{"formula": "Zn₃Pd₂NiRh₃Al₃", "sg": "#44", "xc": "DFT-r2SCAN", "remark": "doubtful: the cell and its end members may not have kept one structure", "energy of mixing from AlRhPdZn and AlRhNiZn in the F-43m structure [meV/atom]": 2.522}